First-principles data

* reaction WF₃(OH)(g) → WF₃(g) + OH(g): PBE0-D3(BJ)//ωB97X-D3(BJ) (remark: not checked against measurements; a ground state's spin is unsure) BDE(0 K) 4.36 eV
* gas-phase dissociation AuMe(NH3) → AuMe + NH3: B2GP-PLYP-D3(BJ)//ωB97X-D3(BJ) (remark: not checked against measurements) BDE(0 K) 1.25 eV
* ScBr + O channel of gas-phase ScOBr dissociation: PBE0-D3(BJ)//ωB97X-D3(BJ) (remark: not checked against measurements; a ground state's spin is unsure) BDE(0 K) 6.92 eV
* gas-phase dissociation Ti(NHMe)(OMe)3 → Ti(NHMe)(OMe)2 + OCH3: r²SCAN-D4//ωB97X-D3(BJ) (remark: not checked against measurements) BDE(0 K) 4.10 eV
* the gas-phase dissociation thd → (CH3)3CCCHC(O)C(CH3)3 + O, parent molecule: the neutral radical of the 2,2,6,6-tetramethyl-3,5-heptanedionato ligand: B2GP-PLYP-D3(BJ)//ωB97X-D3(BJ) (remark: not checked against measurements) BDE(0 K) 5.21 eV
* gas-phase dissociation Ir(dmae)2 → Ir(dmae) + dmae, dmae: 2-dimethylaminoethoxo: B2GP-PLYP-D3(BJ)//ωB97X-D3(BJ) (remark: not checked against measurements) BDE(0 K) 5.93 eV
* the gas-phase dissociation InMe2(NiPr2) → InMe(NiPr2) + CH3: B2GP-PLYP-D3(BJ)//ωB97X-D3(BJ) (remark: not checked against measurements) BDE(0 K) 2.65 eV
* gas-phase dissociation TeH(NEtMe) → TeH + NEtMe: B2GP-PLYP-D3(BJ)//ωB97X-D3(BJ) (remark: not checked against measurements) BDE(0 K) 1.65 eV